DFT results

Crystal, Space group, Theory, Remark, Mixing energy relative to LaZn4 and LaAg4 in the Cmcm structure [meV atom⁻¹]
La2Zn3Ag5, C2, r²SCAN, doubtful: the cell and its end members may not have kept one structure, 9.636